gaseous ZrCl4(OMe2) (name: tetrachloro(dimethyl ether)zirconium) was studied in ωB97X-D3(BJ), where its maximum Cl-Zr-O angle equals 176 degrees.
gaseous ZrCl3(OtBu)⁻ (doublet, anion of: (tert-butoxo)trichlorozirconium) was studied in ωB97X-D3(BJ), where its maximum Cl-Zr-O angle equals 136 degrees.